First-principles data

| Compound | Functional | Remark | Result |
|---|---|---|---|
| Pm-3m SmRh(100) on Fd-3m Si(100) | r²SCAN+rVV10 | this method failed a lab check: work of separation | work of interfacial separation 3.93 J/m^2 |
| Ru (0001)/HfN (110) interface | r²SCAN+rVV10 | - | work of separation (WoS) 4.17 J/m^2; work of adhesion (limited to the metal's work of cohesion) 4.17 J/m^2; contact angle 73.4 °; interfacial distance 2.13 Å |